Compound & Symmetry & Case & Functional & Lowest ω_opt(Γ) (< 0 if imaginary) [cm^-1] & Lattice thermal conductivity (κxx + κyy + κzz)/3 at 300 K [W m-1 K-1] & Phonon thermal conductivity perpendicular to the c-axis at 300 K [W m-1 K-1] & κL,c(300 K) [W m-1 K-1] & Lattice thermal conductivity (κxx + κyy + κzz)/3 at 300 K with one isotope per element [W m-1 K-1] \\
\hline
MgZnIn4O8 & F-43m & -1.5% axial strain in the [111] direction & PBEsol & 76.60 & 16.95 & 17.01 & 16.83 & 17.05 \\